{"formula": "BiTi8O7", "sg": "Cmmm", "case": "dilute Si solute", "xc": "r2SCAN", "remark": "it replaces Bi", "heat of solution at saturation [eV]": 0.72, "change of volume [Å³ per solute atom]": -8.6}
{"formula": "β-Si3N4", "case": "interstitial aluminum (Al_i) diffusion, charge state +3", "xc": "r2SCAN", "remark": "this method missed its lab check", "migration barrier (along [0 0 1]) [eV]": 0.24}